Computed values

Sr2HfTiO6 (space group Amm2) | PBEsol | average volume per atom: 12.9 A^3/atom
Ga2NAs (space group P3m1), in the Ga2NP lattice | PBEsol | mean density of states in a window of roughly ±0.2 eV centred on EF: 0.123 states/eV per atom
Hf3Zr4N7 (space group C2/m), +3% (100) biaxial strain | PBE | mean density of states in a window of roughly ±0.4 eV centred on EF: 0.337 states/eV per atom | strain-induced change in total energy: 29.04 meV atom⁻¹ | average in-plane stress (tensile positive): 12.91 GPa
Ti2AlCu (space group P4mm) | PET-OMat-S (machine-learned potential) | G_Hill: 55.01 GPa | VRH-averaged elastic modulus E: 142.4 GPa | stiffness matrix element C11: 175.1 GPa | stiffness matrix element C12: 62.35 GPa | stiffness matrix element C13: 103.3 GPa | stiffness matrix element C33: 151.0 GPa
ZnCdGeO3 (space group P4mm) | rev-vdW-DF2 | mean density of states in a window of roughly ±0.4 eV centred on EF: 0.185 states/eV per atom
Al3AsSb2 (space group P3m1) | HSE06@PBE | calculated smallest direct gap: 1.064 eV
Cd3ZnS3Se (space group Pm) | HSE06 | calculated Eg: 2.24 eV
ordered Mg0.5Zn0.5Se (space group Pmn21) | PBEsol | softest optical mode frequency at q = 0 (negative if unstable): 51.96 1/cm
Fe5Co3 (space group Im-3m), +3% (111) biaxial strain | CHGNet 0.3.0 (machine-learned potential) | strain-induced change in total energy: 17.73 meV atom⁻¹ | average in-plane stress (tensile positive): 8.130 GPa
CrAs (space group P63/mmc) | PBE | formation energy from the elements: -0.17 eV/atom
GaAlB2N4 (space group Cm) | r²SCAN+D3(BJ) | hole effective mass (harmonic mean over directions): 0.678 mₑ
CsSr2AsI2 (space group P-6m2) | PBEsol | θD from the mean sound velocity: 165.0 K
Cr2Tl (space group I4/mmm), +1.5% [001] uniaxial strain, lateral dimensions fixed | r2SCAN | softest optical mode frequency at q = 0 (negative if unstable): 117.2 1/cm
AuTe2I (space group Pmma), -2% (001) biaxial strain | PBEsol | distance from iodine to the furthest atom in its first coordination sphere: 3.998 Å | strain along the (001) plane normal: 2.207 %
ordered GeS0.5Se0.5 (space group P21/c) | TASK | electron effective mass: 0.28 mₑ
GeSi2C2Sn (space group Imm2), +1% [010] uniaxial strain | PBEsol | distance from germanium to the furthest atom in its first coordination sphere: 2.470 Å | average transverse strain: -0.195 %